Calculated properties

Q: What does ωB97M-V//ωB97X-D3(BJ) give for gaseous LaCl2(NEt2) (name: dichloro(diethylamido)lanthanum) (remark: not checked against measurements)?
A: The ionisation energy (vertical) is 8.20 eV, the AIE is 7.37 eV, the electron affinity (vertical) is 0.74 eV, the adiabatic electron affinity (AEA) is 0.86 eV and the anion VDE is 0.98 eV.

Task: estimate the B2GP-PLYP-D3(BJ)//ωB97X-D3(BJ) result for gaseous CoCp(NMe3) (name: (cyclopentadienyl)(trimethylamine)cobalt) (remark: not checked against measurements).
Answer: ionisation energy (vertical) 5.94 eV and AIE 5.91 eV

Q: What does PBE0-D3(BJ)//ωB97X-D3(BJ) give for gaseous RhCp(CO)(thf) (name: carbonyl(cyclopentadienyl)(tetrahydrofuran)rhodium) (remark: not checked against measurements)?
A: The ionisation energy (vertical) is 6.24 eV, the AIE is 5.92 eV and the AEA (anion consists of loosely bound fragments) is 0.91 eV.

Q: What does B2GP-PLYP-D3(BJ)//ωB97X-D3(BJ) give for gaseous BMe2(hfac) (name: (hexafluoroacetylacetonato)dimethylborane) (remark: not checked against measurements)?
A: The ionisation energy (vertical) is 9.94 eV, the AIE is 9.06 eV, the electron affinity (vertical) is 1.63 eV, the adiabatic electron affinity (AEA) is 2.17 eV and the anion VDE is 2.59 eV.

Task: estimate the r2SCAN-D4//ωB97X-D3(BJ) result for gaseous MoCl4(thf)2 (name: tetrachlorobis(tetrahydrofuran)molybdenum) (remark: not checked against measurements).
Answer: ionisation energy (vertical) 7.04 eV, AIE 6.99 eV, electron affinity (vertical) 2.04 eV, adiabatic electron affinity (AEA) 2.52 eV and anion VDE 2.72 eV

Q: What does ωB97M-V//ωB97X-D3(BJ) give for gaseous AlCl2(iPr-amd) (name: dichloro(N,N'-diisopropylacetamidinato)aluminium) (remark: not checked against measurements)?
A: The ionisation energy (vertical) is 8.40 eV and the AIE is 8.07 eV.

Task: estimate the CCSD(T)//ωB97X-D3(BJ) result for gaseous Ta(NtBu)(OH) (name: (tert-butylimido)(hydroxo)tantalum) (remark: not checked against measurements).
Answer: ionisation energy (vertical) 6.80 eV, AIE 6.72 eV, electron affinity (vertical) 0.62 eV, adiabatic electron affinity (AEA) 0.92 eV and anion VDE 1.44 eV

Task: estimate the CCSD(T)//ωB97X-D3(BJ) result for gaseous AsH(NEtMe)2 (name: bis(ethylmethylamino)arsine) (remark: not checked against measurements).
Answer: ionisation energy (vertical) 7.69 eV

Q: What does B2GP-PLYP-D3(BJ)//ωB97X-D3(BJ) give for gaseous NbCl5(PMe3) (name: pentachloro(trimethylphosphine)niobium) (remark: not checked against measurements)?
A: The ionisation energy (vertical) is 9.45 eV, the AIE is 8.75 eV, the electron affinity (vertical) is 2.28 eV, the adiabatic electron affinity (AEA) is 2.66 eV and the anion VDE is 2.88 eV.

Q: What does PBE0-D3(BJ)//ωB97X-D3(BJ) give for gaseous AlMe2(NC4H8) (name: dimethyl(pyrrolidino)aluminium)?
A: The ionisation energy (vertical) is 7.89 eV.

Q: What does CCSD(T)//ωB97X-D3(BJ) give for gaseous Fe(allyl)2 (name: bis(allyl)iron) (remark: not checked against measurements)?
A: The ionisation energy (vertical) is 7.17 eV and the adiabatic ionisation energy to the rearranged cation is 6.68 eV.

Task: estimate the CCSD(T)//ωB97X-D3(BJ) result for gaseous NiCpF (name: (cyclopentadienyl)fluoronickel) (remark: not checked against measurements).
Answer: ionisation energy (vertical) 8.99 eV, AIE 8.71 eV, electron affinity (vertical) 1.11 eV, adiabatic electron affinity (AEA) 1.22 eV and anion VDE 1.98 eV